Task: estimate the r²SCAN result for Zn10Ag2Mg (Fmmm).
Answer: reflectivity (450 nm) 78 %, reflectivity (550 nm) 79 %, reflectivity (633 nm) 80 % and reflectivity (650 nm) 80 %